Calculated properties

formula & symmetry & system & functional & mean density of states in a window of roughly ±0.2 eV centred on EF [states/eV per atom] \\
\hline
Ni4GeSi3 & Pmn21 & (100) surface, 8.3 Å film & HSE06 & 0.293 \\